DFT results

- Mn3Co11Si2 in Pm-3m, No. 221: r²SCAN formation energy from the elements -0.19 eV/atom
- PrBi2 in Cmce, No. 64: r²SCAN formation energy from the elements -0.79 eV/atom
- CaNiMn2O5 in Pbcm, No. 57: r2SCAN+U formation energy from the elements -2.13 eV/atom
- KTaN2 in P63/mmc: r2SCAN+rVV10 formation energy from the elements -1.08 eV/atom